Calculations on Tl2MgSnTe4 [I-42m] with HSEsol yield a formation energy of -0.48 eV/atom.